Calculated properties

At the harmonic transition-state theory on optB88-vdW//rev-vdW-DF2 level, CH3CH(ads) → CH3(ads) + CH(ads) on Mo3Si(110) with Si termination (remark: the same calculation in rev-vdW-DF2 missed its lab check on barriers) shows a log10 of the forward rate constant in s⁻¹ (200 °C) of -1.0, a log10 of the forward rate constant in s⁻¹ (300 °C) of 1.4, a log10 of the forward rate constant in s⁻¹ (400 °C) of 3.1 and a log10 of the backward rate constant in s⁻¹ (300 °C, per site at unit coverages) of -0.3.
According to r2SCAN+rVV10, the removal of one surface atom as H2O(g) on fluorinated ZrO2(001) (monoclinic), 7.5 bridging F nm⁻², after adsorption of 1.9 HF nm⁻² (in-plane supercell area: 1.07 nm2) (remark: not checked against measurements; an upper bound) has a removal energy (at the easiest site found, with any ligands taken from the surface) of 1.78 eV.
According to transition-state theory on r2SCAN+rVV10, the reaction Si-Si + NH3 → Si-NH2 + H-Si of one molecule with one Si-Si bond in amorphous hydrogenated silicon carbide (a-SiC:H) containing 42 at.% hydrogen (Si40C44H60 model) (at one 2.39 Å bond picked for a low transition state, with the attacked Si bonded to 2 C and 2 Si, and the leaving Si to 1 H, 2 C and 1 Si at angles of 98°, 116° and 116° to the bond) (remark: not checked against measurements; the glass is a bond-switching model; no tunnelling or back reaction) has a log10 of the prefactor in s⁻¹ (including the zero-point term, 25 °C) of 12.5, a log10 of the rate constant in s⁻¹ (once the molecule is beside the bond, 400 °C) of 1.1, a log10 of the rate per bond in s⁻¹ (in equilibrium with the gas at 1 bar, 400 °C) of -6.3, a log10 of the prefactor in s⁻¹ (including the zero-point term, 400 °C) of 12.0, a log10 of the rate constant in s⁻¹ (once the molecule is beside the bond, 900 °C) of 5.5 and a log10 of the rate per bond in s⁻¹ (in equilibrium with the gas at 1 bar, 900 °C) of -1.4.
According to harmonic transition-state theory on r2SCAN+rVV10//rev-vdW-DF2, the reaction SiI2N(C(CH3)(NCH(CH3)2))(CH(CH3)2)* → iPr-amd* + SiI2* on Ni/Si-terminated NiSi(111) (iPr-amd: N,N'-diisopropylacetamidinate) (remark: the same calculation in rev-vdW-DF2 missed its lab check on barriers; the surface itself rearranges; a bond is so stretched that an adsorbate may be little more than its pieces; close to its periodic image, so may depend on the cell's size; further bonds break past the saddle) has a log10 of the backward rate constant in s⁻¹ (300 °C, per site at unit coverages) of -4.7.